SrPbSnTiO6 (P4mm); MACE-MPA-0 (machine-learned potential); volume 13.3 Å³/atom